DFT results

Task: estimate the GW (G0W0@PBEsol) result for c-boron nitride (+2% equibiaxial strain in (111), other strain components zero).
Answer: theoretical bandgap energy 5.9 eV
As measured, unstrained BN (zincblende, F-43m) has a band gap of 6.4 eV (300 K, indirect).